First-principles data

Q: What does r2SCAN give for MnP-type NiSi with Mn substituted on Ni sites at the (011) twin boundary (solute replacing Ni at 3.1 Å from the GB plane, coverage of 1 atom per 0.66 nm²) (remark: not checked against measurements)?
A: The impurity segregation energy with respect to a substitutional lattice site in bulk NiSi (negative if bound) is 0.02 eV.